Simulation summary

According to PBEsol, an In substitutional on Si (In_Si) (site 1 of 2) in δ′-strontium metasilicate [P2₁/c, No. 14] (1 in 8) has a calculated widest band gap in the vicinity of the Fermi level of 3.869 eV and a calculated occupied-unoccupied gap of 0.000 eV.
According to HSE06, a neutral S vacancy (site 1 of 2) in Cd5ZnS2Se4 [Cm] (36-atom cell) has a calculated widest band gap in the vicinity of the Fermi level of 2.288 eV and a calculated occupied-unoccupied gap of 2.288 eV.